Formula, Space group, Theory, Remark, Result
Zn2Ga2O5, R3m, SCAN, -, theoretical bandgap 1.62 eV
CaMg2Au2, #139, PBEsol, -, electrical resistivity at 300 K 8.6 μΩ·cm
LaLu4AgS8, R3m, PET-OMat-S (machine-learned potential), -, bulk elastic modulus 59 GPa
Rh4NiAu, #123, r2SCAN, -, formation energy 0.11 eV atom⁻¹
InB3N4, Cm, OFR2, doubtful, hole conductivity effective mass (directional harmonic mean) 0.602 m0
CaCu2P4, #139, SevenNet-0 (machine-learned potential), -, Voigt–Reuss–Hill shear modulus 11.86 GPa; modulus of elasticity (Hill average) 33.64 GPa; elastic modulus C11 88.19 GPa; elastic modulus C12 60.52 GPa; elastic modulus C13 56.56 GPa; elastic modulus C33 90.64 GPa
In4BAsP2Sb2, Cm, r2SCAN, doubtful: the gap is so narrow that the bands may be inverted, CBM effective mass 0.04 m0
Y3AlN, Pm-3m, PBEsol, -, formation energy -1.03 eV atom⁻¹
TiNbAl2, #225, PBEsol, -, ρ_calc 5.038 g/cm^3; mean distance to the closest neighbouring atom 2.752 angstrom; length of lattice vector a 6.356 angstrom; average Al-site bond length (8 nearest neighbors) 2.752 angstrom
SrRu2GeAs, #107, HSE06, -, elastic modulus C33 107.4 GPa; elastic modulus C44 59.12 GPa; νH 0.200; polycrystalline longitudinal sound velocity 4.861 km/s; transverse acoustic velocity vT in polycrystalline form 2.977 km/s; θD from the mean sound velocity 366.9 K
W2IrPt, #139, vdW-DF-cx, -, formation energy -0.25 eV atom⁻¹
Sr2MgAu, R3m, LDA, -, formation energy -0.39 eV atom⁻¹